{"formula": "baddeleyite (ZrO2)", "case": "bismuth replacing zirconium (Bi_Zr), charge 0, spin 1/2, about C1 symmetry, nucleus: Zr with 7 O at 2.05 to 2.28 Å, 3.95 Å from the atom with the most spin", "xc": "r²SCAN on HSE06 geometries", "remark": "this charge is never the stable one", "quadrupole coupling eQVzz/h of ⁹¹Zr [MHz]": -23.3, "net spin on the atom (in its Voronoi cell) [electrons]": 0.007}